Simulation summary

According to r²SCAN, tetragonal intermetallic Nb₂VRu₃ in P4/mmm has a distance between the nearest vanadium and ruthenium atoms of 2.55 Å and a distance between the nearest niobium and ruthenium atoms of 2.74 Å.
According to r²SCAN, cubic palladium silver selenide Pd₃AgSe in Pa-3 has a distance between the nearest palladium and selenium atoms of 2.44 Å and a nearest-neighbour spacing d(Ag–Ag) of 2.84 Å.
According to r²SCAN, Mo2Cr in P-3m1 has a nearest-neighbour spacing d(Mo–Mo) of 2.66 Å and a nearest-neighbour spacing d(Cr–Cr) of 2.67 Å.
At the r²SCAN level, La2PdZn3Ga4 in P-4m2 shows a distance between the nearest zinc and gallium atoms of 2.50 Å, a distance between the nearest palladium and gallium atoms of 2.54 Å and a distance between the nearest lanthanum and zinc atoms of 3.29 Å.
At the r2SCAN+rVV10 level, rhombohedral sodium magnesium indium chloride Na₃MgIn₃Cl₈ in R-3m shows a distance between the nearest magnesium and chlorine atoms of 2.53 Å, a distance between the nearest sodium and chlorine atoms of 2.76 Å and a distance between the nearest indium and chlorine atoms of 3.15 Å.
At the r²SCAN level, hexagonal barium calcium rhenium nitride BaCaReN₃ in P6₃/mmc shows a distance between the nearest rhenium and nitrogen atoms of 1.79 Å, a distance between the nearest calcium and nitrogen atoms of 2.49 Å and a distance between the nearest barium and nitrogen atoms of 3.12 Å.
At the r²SCAN level, cubic nickel iron chromium sulfide NiFeCr₄S₈ in F-43m shows a distance between the nearest nickel and sulfur atoms of 2.26 Å, a distance between the nearest iron and sulfur atoms of 2.27 Å and a distance between the nearest chromium and sulfur atoms of 2.39 Å.
At the r²SCAN level, orthorhombic intermetallic Sr₃MgPt₃ in Cmcm shows a distance between the nearest magnesium and platinum atoms of 2.68 Å, a nearest-neighbour spacing d(Pt–Pt) of 2.74 Å and a distance between the nearest strontium and platinum atoms of 3.08 Å.
According to r²SCAN, monoclinic cesium lanthanum plutonium oxide Cs₂LaPu₃O₁₂ in C2/m has a distance between the nearest plutonium and oxygen atoms of 1.83 Å, a distance between the nearest lanthanum and oxygen atoms of 2.35 Å and a distance between the nearest cesium and oxygen atoms of 3.12 Å.
According to r²SCAN, tetragonal intermetallic MnRuSn₄ in I4/mcm has a distance between the nearest manganese and ruthenium atoms of 2.80 Å and a distance between the nearest ruthenium and tin atoms of 2.82 Å.
According to r2SCAN+rVV10, triclinic C₂₀H₁₄Cl₆Hg₃N₄ in P-1 has a distance between the nearest carbon and hydrogen atoms of 1.08 Å, a distance between the nearest carbon and nitrogen atoms of 1.29 Å, a nearest-neighbour spacing d(C–C) of 1.37 Å and a distance between the nearest mercury and chlorine atoms of 2.38 Å.
At the r²SCAN level, trigonal PtLiIO₆ in P-31c shows a distance between the nearest iodine and oxygen atoms of 1.91 Å, a distance between the nearest platinum and oxygen atoms of 2.01 Å and a distance between the nearest lithium and oxygen atoms of 2.23 Å.
At the r2SCAN+U level, A-site-ordered perovskite Co₄Cu₃YO₁₂ shows a distance between the nearest copper and oxygen atoms of 1.85 Å, a distance between the nearest cobalt and oxygen atoms of 1.89 Å and a distance between the nearest yttrium and oxygen atoms of 2.48 Å.
At the r²SCAN level, tetragonal intermetallic TiCo₂Al₅ in I4/mmm shows a distance between the nearest cobalt and aluminum atoms of 2.38 Å and a distance between the nearest titanium and aluminum atoms of 2.74 Å.
According to r²SCAN, rhombohedral intermetallic CaLa₂Rh in R-3m has a distance between the nearest lanthanum and rhodium atoms of 2.86 Å and a nearest-neighbour spacing d(Ca–Ca) of 4.12 Å.
At the r²SCAN level, orthorhombic intermetallic Y₆IrCu₅ in Cmmm shows a distance between the nearest yttrium and iridium atoms of 2.96 Å and a distance between the nearest yttrium and copper atoms of 2.97 Å.
According to r²SCAN, Sr2PdPtO6 in R-3 has a distance between the nearest platinum and oxygen atoms of 2.02 Å, a distance between the nearest palladium and oxygen atoms of 2.04 Å and a distance between the nearest strontium and oxygen atoms of 2.41 Å.
At the r²SCAN level, monoclinic lead plutonium vanadium oxide PbPuV₂O₈ in C2/m shows a distance between the nearest vanadium and oxygen atoms of 1.65 Å, a distance between the nearest plutonium and oxygen atoms of 2.20 Å and a distance between the nearest lead and oxygen atoms of 2.53 Å.
At the r²SCAN level, tetragonal ScGeTe in P4/nmm shows a nearest-neighbour spacing d(Ge–Ge) of 2.73 Å and a distance between the nearest scandium and tellurium atoms of 2.92 Å.
At the r2SCAN+U level, monoclinic MnNa₂P₅O₁₅ in P2₁/m shows a distance between the nearest phosphorus and oxygen atoms of 1.47 Å, a distance between the nearest manganese and oxygen atoms of 1.92 Å and a distance between the nearest sodium and oxygen atoms of 2.37 Å.
At the r²SCAN level, monoclinic Sc₆PTe₃S₂ in C2/m shows a distance between the nearest scandium and phosphorus atoms of 2.57 Å, a distance between the nearest scandium and sulfur atoms of 2.62 Å and a distance between the nearest scandium and tellurium atoms of 2.97 Å.
At the r2SCAN+rVV10 level, monoclinic calcium aluminum antimonide Ca₃Al₂Sb₄ in C2/c shows a distance between the nearest aluminum and antimony atoms of 2.64 Å and a distance between the nearest calcium and antimony atoms of 3.08 Å.
At the r²SCAN level, Cr6RuSi in Pm-3 shows a nearest-neighbour spacing d(Cr–Cr) of 2.25 Å, a distance between the nearest chromium and silicon atoms of 2.58 Å and a distance between the nearest chromium and ruthenium atoms of 2.62 Å.
At the r2SCAN+U level, cubic cesium plutonium bromide Cs₂PuBr₆ in Fm-3m shows a distance between the nearest plutonium and bromine atoms of 2.76 Å and a distance between the nearest cesium and bromine atoms of 3.95 Å.